DFT results

Si (Fd-3m), ordered alloy with Se substituting for 1 of 16 Si atoms, electrically neutral F-43m cell of Si₁₅Se, shear loading along [11-2] on (111), fully relaxed apart from the imposed shear by r²SCAN → interatomic distance of the Si-Si neighbours stretched most by the load at 0% strain in shear 2.325 angstrom, interatomic distance of the Si-Si neighbours stretched most by the load at 1.4% strain in shear 2.329 angstrom, interatomic distance of the Si-Si neighbours stretched most by the load at 3.5% strain in shear 2.334 angstrom, interatomic distance of the Si-Si neighbours stretched most by the load at 7% strain in shear 2.342 angstrom, interatomic distance of the Si-Si neighbours stretched most by the load at 10.5% strain in shear 2.353 angstrom, interatomic distance of the Si-Si neighbours stretched most by the load at 14% strain in shear 2.364 angstrom